Formula; System; Theory; Remark; Result
CH3OH(ads) → CH3O(ads) + H(ads) on Mo(321) at an I precoverage of 6.3 nm⁻²; 1.11 nm² cell; harmonic transition-state theory on rev-vdW-DF2; "this method missed its lab check on clean surfaces' barriers; the layer rearranges into a higher form than its reference, and a lower one may exist"; "log10 of the forward rate constant in s⁻¹ at 200 °C 9.8; log10 of the forward rate constant in s⁻¹ at 300 °C 10.2; log10 of the forward rate constant in s⁻¹ at 400 °C 10.5; common logarithm of the rate constant of the back reaction in s⁻¹ per site, at 300 °C and unit coverages -0.7"
reaction Rh(CH2CHCHCH2)(Cp)* + O* → Rh(CH2CHCHCH2)* + cyclo[CH(O)CHCHCHCH]* on Rh(100); -; harmonic transition-state theory on RPBE//rev-vdW-DF2; "an adsorbate's ring lies on the surface, and has nearly left its metal; only an estimate, as no saddle converged"; "200 °C forward rate constant per site at unit coverages, log10(k/s⁻¹) 0.4; 300 °C forward rate constant per site at unit coverages, log10(k/s⁻¹) 2.6; 400 °C forward rate constant per site at unit coverages, log10(k/s⁻¹) 4.2"
splitting of surface-bound CHCHCHCHCCHCH into surface-bound CHCHCCHCHCHC and one hydrogen adatom on the nickel/silicon-terminated (010) face of NiSi (b the shortest axis, c the longest); -; harmonic transition-state theory on rev-vdW-DF2; this method missed its lab check on barriers; "log10 of the forward rate constant in s⁻¹ at 200 °C 4.0; log10 of the forward rate constant in s⁻¹ at 300 °C 5.6; log10 of the forward rate constant in s⁻¹ at 400 °C 6.7"
elementary step HCOOH* → HCOO* + H* on Ir(211) precovered with 1.6 cyclopentadienyl groups per nm²; 1.82 nm² cell; harmonic transition-state theory on rev-vdW-DF2; this method missed its lab check on clean surfaces' barriers; "log10 of the forward rate constant in s⁻¹ at 200 °C 13.0; log10 of the forward rate constant in s⁻¹ at 300 °C 13.0; log10 of the forward rate constant in s⁻¹ at 400 °C 13.0; common logarithm of the rate constant of the back reaction in s⁻¹ per site, at 300 °C and unit coverages 2.1"
reaction Ru(EtCp)(dmpd)* + O* → Ru(EtCp)* + CH3C(CH2)CHC(CH3)CH2O* on Ru(10-11); dmpd: 2,4-dimethylpentadienyl; harmonic transition-state theory on optB88-vdW//rev-vdW-DF2; "the same calculation in rev-vdW-DF2 missed its lab check on barriers; only an estimate, as no saddle converged"; "200 °C forward rate constant per site at unit coverages, log10(k/s⁻¹) 7.5; 300 °C forward rate constant per site at unit coverages, log10(k/s⁻¹) 8.5; 400 °C forward rate constant per site at unit coverages, log10(k/s⁻¹) 9.2; common logarithm of the rate constant of the back reaction in s⁻¹ per site, at 300 °C and unit coverages -10.3"
reaction cyclo[C(CH2)CCHCHCH]* → cyclo[C(CH)CCHCHCH]* + H* on Si-terminated PtSi(011) (axes b < a < c) precovered with 15.8 Si per nm²; 1.58 nm² cell; harmonic transition-state theory on rev-vdW-DF2; "this method missed its lab check on clean surfaces' barriers; the surface itself rearranges; the layer rearranges into a higher form than its reference, and a lower one may exist; the search may have missed a lower arrangement of the layer"; "log10 of the forward rate constant in s⁻¹ at 200 °C -0.5; log10 of the forward rate constant in s⁻¹ at 300 °C 1.9; log10 of the forward rate constant in s⁻¹ at 400 °C 3.6"
cleavage of fluorine from surface-bound Al(C2H5)F2, with Al(C2H5)F and F both staying adsorbed, on Ni2Al3(10-11) terminated by aluminum; -; harmonic transition-state theory on RPBE//rev-vdW-DF2; -; "log10 of the forward rate constant in s⁻¹ at 200 °C 8.7; log10 of the forward rate constant in s⁻¹ at 300 °C 9.5; log10 of the forward rate constant in s⁻¹ at 400 °C 10.1; common logarithm of the rate constant of the back reaction in s⁻¹ per site, at 300 °C and unit coverages 12.0; log10 of the reaction probability per gas-surface collision at 300 °C 0.0"
cleavage of hydrogen from surface-bound CH2C(O)CHCCH, with CH2C(O)CHCC and H both staying adsorbed, on NiAl(100) terminated by aluminum; -; harmonic transition-state theory on rev-vdW-DF2; this method missed its lab check on barriers; "log10 of the forward rate constant in s⁻¹ at 200 °C 0.4; log10 of the forward rate constant in s⁻¹ at 300 °C 2.7; log10 of the forward rate constant in s⁻¹ at 400 °C 4.3; common logarithm of the rate constant of the back reaction in s⁻¹ per site, at 300 °C and unit coverages 5.0"